First-principles data

reaction Ni(CH2CHCH2)(Cp)* → Ni(cyclo[CCHCHCHCH])(CH2CHCH2)* + H* on Ni/Si-terminated NiSi(010) (axes b < a < c) by RPBE//rev-vdW-DF2 (remark: the barrier may be far too high, as the path may not begin at the reactant's lowest pose) -> forward activation barrier from the adsorbed reactant 0.88 eV, transition-state energy referenced to the vapour-phase reactant 0.27 eV
reaction Hf(MeCp)2(NH3)* → Hf(MeCp)(NH3)* + (MeCp)* on Hf/N-terminated HfN(100) by r²SCAN+rVV10//rev-vdW-DF2 (remark: the same calculation in rev-vdW-DF2 missed its lab check) -> forward activation barrier from the adsorbed reactant 0.75 eV
the reaction SiClOC(CH3)(CHC(CH3)(O))* → SiOC(CH3)(CHC(CH3)(O))* + Cl* on Co/Si-terminated CoSi2(110) by rev-vdW-DF2 (remark: this method missed its lab check) -> forward activation barrier from the adsorbed reactant 0.75 eV
reaction Ru(acac)2(CO)2* → Ru(acac)2(CO)* + CO* on Al/Ru-terminated RuAl(110), acac: acetylacetonate by r²SCAN+rVV10//rev-vdW-DF2 (remark: the same calculation in rev-vdW-DF2 missed its lab check; the slab's lower magnetic state isn't used) -> forward activation barrier from the adsorbed reactant 0.51 eV, transition-state energy referenced to the vapour-phase reactant -3.18 eV
the reaction Ru(MeCp)2* → Ru(MeCp)* + (MeCp)* on Ru(0001) precovered with 7.5 CO per nm², 1.59 nm² cell by optB88-vdW//rev-vdW-DF2 (remark: the same calculation in rev-vdW-DF2 missed its lab check on clean surfaces' barriers) -> forward activation barrier from the adsorbed reactant 1.35 eV
SiH3CH3_ad → CH3_ad + SiH3_ad on Ta-precovered TaSi2(10-12) (Si-term., 17.7 Ta_ad/nm²), slab area 1.53 × 10⁻¹⁴ cm² per cell by rev-vdW-DF2 (remark: this method missed its lab check on clean surfaces' barriers; it may split as it lands; the layer has a lower arrangement that the search missed; the barrier may be too high, as the path starts above the reactants' lowest state) -> forward activation barrier from the adsorbed reactant 0.77 eV
the reaction Ti(C6H6)* → Ti* + C6H6* on N/Ti-terminated TiN(100) by r²SCAN+rVV10//rev-vdW-DF2 (remark: the same calculation in rev-vdW-DF2 missed its lab check; the top lies below the separated reactants or products) -> forward activation barrier from the adsorbed reactant 1.86 eV
bond scission of adsorbed NHN that gives NH* and N* on rhodium (100) by optB88-vdW//rev-vdW-DF2 (remark: the same calculation in rev-vdW-DF2 missed its lab check) -> forward activation barrier from the adsorbed reactant 0.79 eV
Ir(hfac)(CO)2* → Ir(CF3C(O)CC(CF3)O)(CO)2* + H* on Ir(211) + 4.4 Al/nm², 1.82 nm² cell, hfac: hexafluoroacetylacetonate by r²SCAN+rVV10//rev-vdW-DF2 (remark: the same calculation in rev-vdW-DF2 missed its lab check on clean surfaces' barriers; it may split as it lands; the barrier may be too high, as the path starts above the reactants' lowest state) -> forward activation barrier from the adsorbed reactant 1.30 eV
reaction TiCpCl3* → TiCl3* + (Cp)* on Al-terminated γ-TiAl(110) precovered with 7.3 CH3 per nm², slab area 1.37 × 10⁻¹⁴ cm² per cell by rev-vdW-DF2 (remark: this method missed its lab check on clean surfaces' barriers; the surface itself rearranges; the layer rearranges into a lower form than its reference; the saddle has no imaginary mode on a rigid slab; the program warned about an electronic state; counts from the reactant's rearranged layer; a lower path may have been missed; DFT didn't follow the whole path) -> forward activation barrier from the adsorbed reactant 1.69 eV
reaction Zr(CH3O)(MeCp)2(CH3)* → Zr(cyclo[C(CH2)CHCHCHCH])(CH3O)(MeCp)(CH3)* + H* on Si-terminated ZrSi2(021) (axes c < a < b) by r²SCAN+rVV10//rev-vdW-DF2 (remark: the same calculation in rev-vdW-DF2 missed its lab check) -> forward activation barrier from the adsorbed reactant 1.49 eV, transition-state energy referenced to the vapour-phase reactant -0.14 eV
splitting of adsorbed MoO2Br2 into adsorbed MoOBr2 and one O adatom on the Si-terminated (112) face of tetragonal MoSi2 precovered with oxygen at an areal density of 12.1 atoms/nm², slab area 1.24 × 10⁻¹⁴ cm² per cell by optB88-vdW//rev-vdW-DF2 (remark: the same calculation in rev-vdW-DF2 missed its lab check on clean surfaces' barriers; the surface itself rearranges; the layer rearranges into a higher form than its reference, and a lower one may exist; it may split as it lands; the layer has a lower arrangement that the search missed; may include a further rebuilding of the surface; only an estimate, as no saddle converged) -> forward activation barrier from the adsorbed reactant 0.77 eV
SiH2Br2* → SiHBr2* + H* on Si-terminated HfSi(210) (b < c < a) by r²SCAN+rVV10//rev-vdW-DF2 (remark: the same calculation in rev-vdW-DF2 missed its lab check; it probably has a faster way to split) -> forward activation barrier from the adsorbed reactant 0.42 eV, transition-state energy referenced to the vapour-phase reactant -1.64 eV
the reaction SiF2N(CH3)2* → N(CH3)2* + SiF2* on Si/Ti-terminated C54-TiSi2(131) (axes a < b < c) by r²SCAN+rVV10//rev-vdW-DF2 (remark: the same calculation in rev-vdW-DF2 missed its lab check) -> forward activation barrier from the adsorbed reactant 0.59 eV
reaction Ni(dmap)2* → Ni(CH3N(CH3)CH2C(CH3)O)(dmap)* + H* on Al/Ni-terminated NiAl(110) precovered with 1.8 CH3CH(CH2)CH3 per nm², 1.64 nm² cell, dmap: 1-dimethylamino-2-propoxide by optB88-vdW//rev-vdW-DF2 (remark: the same calculation in rev-vdW-DF2 missed its lab check on clean surfaces' barriers; the barrier may be far too high, as the path may not begin at the reactant's lowest pose) -> forward activation barrier from the adsorbed reactant 1.65 eV, ΔETS relative to the clean surface (gas-phase reference for both) -0.12 eV
CH3CCHC* → CH2CCHC* + H* on the Sc/Si-terminated ScSi(010) surface (lattice constants c < a < b) by RPBE//rev-vdW-DF2 -> forward activation barrier from the adsorbed reactant 1.31 eV